Simulation summary

## one H2 molecule on free-standing graphene with a six-atom hole (one ring) whose 6 rim atoms are replaced by N
r2SCAN+rVV10 results
remark: r2SCAN+rVV10 missed its lab check on the few such cases measured; the molecule can also react with the sheet
energy relative to the free gas (at the transition state for passing through): 0.105 eV
adsorption energy (in its physisorption well, negative if bound): -0.087 eV
barrier to pass through the sheet from its physisorption well: 0.192 eV

## one Cl2 molecule on free-standing monolayer h-BN with a ten-atom hole (two fused rings) whose 8 rim atoms each carry one H, the relaxed defect's two sides differ, and one is called the upper
HSE06-D3(BJ) on r2SCAN+rVV10 geometries results
remark: r2SCAN+rVV10 missed its lab check on the few such cases measured; the molecule can also react with the sheet; partly strain, at r2SCAN+rVV10's lattice constant
energy relative to the free gas (at the transition state for passing through): 0.247 eV
barrier to pass through the sheet from its physisorption well on the upper side: 0.45 eV
barrier from its well within the opening to the highest point of its way through: 0.127 eV